crystal	symmetry	functional	result
tetragonal Ti2MnPt intermetallic	P4/mmm, tetragonal	DFT (r2SCAN)	minimum Ti–Mn interatomic distance 2.71 angstrom; minimum Ti–Pt interatomic distance 2.71 angstrom
monoclinic neptunium titanium chloride NpTiCl6	C2/m, monoclinic	r²SCAN+U+rVV10	minimum Ti–Cl interatomic distance 2.44 angstrom; minimum Np–Cl interatomic distance 2.70 angstrom
orthorhombic K8As2Se	Immm, orthorhombic	r²SCAN+rVV10	minimum K–Se interatomic distance 3.28 angstrom; distance between nearest potassium atoms 3.32 angstrom; minimum K–As interatomic distance 3.38 angstrom
monoclinic hafnium sulfide Hf2S3	C2/m, monoclinic	DFT (r2SCAN)	minimum Hf–S interatomic distance 2.50 angstrom